First-principles data

With DFT (PBEsol), we obtain for monoclinic Ta2YTiO8 in C2 a mean atomic volume of 11 Å³/atom.

With DFT (PBEsol), we obtain for monoclinic AuCsBr2Cl in Cm (remark: doubtful: the gap is so narrow that the bands may be inverted) an electron effective mass of 0.11 m₀.

Calculations on Co4Hf4Si7 in I4/mmm (+3% biaxial strain in the (001) plane) with DFT (PBE) yield a mean atomic volume of 15 Å³/atom.

Calculations on rhombohedral YSbTeSe in R3m with SevenNet-l3i5 (machine-learned potential) yield a ΔE_f of -0.7 eV atom⁻¹.